DFT results

Formula, Symmetry, System, Theory, Surface energy per unit area [J m⁻²]
TbMoO₄F(010), P2₁/c, -, DFT (r2SCAN), 0.5
CuHg2BSe4, I-42m, (101) surface, DFT (r2SCAN), 0.2
InAlSb₂(101), I4̄2d, -, DFT (r2SCAN), 0.7
Fe7Pt6, R-3m, (11-20) surface, DFT (r2SCAN), 2.0